* InGaZnO₄ (amorphous, low density, 4.75 g/cm³), O atom (bonded to 2 Ga and 1 Zn; 3.90 Å from the defect) at interstitial H (charge -1; as H on metal; nearest metals Zn at 1.6 Å, In at 2.1 Å, Zn at 2.1 Å, Ga at 3.0 Å and In at 3.2 Å): r²SCAN (remark: not checked against measurements; a learned potential made the glass; usually not the lowest form at this charge; without the cell's charged background, about 0.2 eV higher per unit of positive charge; with the core hole its sign may differ) initial-state O 1s core-level binding energy shift relative to the O average in the defect-free film 0.30 eV, initial-state chemical shift of the O 1s XPS binding energy from the same atom's defect-free value 0.00 eV